Calculated properties

Compound; Space group; Case; Functional; Result
cubic VRh₃ intermetallic; Pm-3m, No. 221; +2.4% (111) biaxial strain, out-of-plane dimension fixed; WC; "density of states within about 0.2 eV of the Fermi energy 0.654 states/eV per atom; ⟨vF⟩ 4.528 10⁵ m/s"
orthorhombic Ta₆WMo₅ intermetallic; Immm, No. 71; -; r2SCAN+rVV10; volume 16.5 Å^3/atom